DFT results

V5Cu (Cmmm, orthorhombic), (010) slab, slab thickness = 12.0 Å by BEEF-vdW -> D(E) averaged from about 0.2 eV below to about 0.2 eV above EF 1.587 states/eV per atom